DFT results

compound, space group, system, method, lowest optical phonon at the zone centre (negative if imaginary) [cm⁻¹]
ordered Ge0.25Si0.75, R3m, +2.4% biaxial strain in the (0001) plane, MACE-MPA-0 (machine-learned potential), 107.8
ordered Ge0.5Sn2.5N4, Pm, -, PET-OMAD-S+D3(BJ) (machine-learned potential), -148.1